Simulation summary

Hf2TiGe2 (C2/m) / MACE-MPA-0 (machine-learned potential) / volume: 18.2 Å³ per atom
Au2Ag (Cmcm) / r2SCAN+D3(BJ) / volume: 17.1 Å³ per atom
ZrMn2B2 (I4/mmm) / GGA-PBEsol / volume: 10.4 Å³ per atom
Sr8BiSb3O2 (Amm2) / GGA-PBEsol / volume: 30.2 Å³ per atom
Ti3GaN (R-3m) / SevenNet-0 (machine-learned potential) / volume: 13.8 Å³ per atom
Pd3Ge4 (R-3m) / r²SCAN / volume: 17.4 Å³ per atom
Ca8SnPbO10 (P4) / SevenNet-0 (machine-learned potential) / volume: 14.9 Å³ per atom
ordered In0.8Ga0.2As0.6Sb0.4 (R3m) / r²SCAN / volume: 30.0 Å³ per atom